DFT results

Crystal	Symmetry	Method	Mean hole mass in HSE06 [mₑ]
In3AsP2	Cc	HSE06 with spin-orbit coupling where it matters, averaged at 300 K	0.49
TiAg2O3	C2/c	HSE06 with spin-orbit coupling where it matters, averaged at 300 K, over all directions	3.29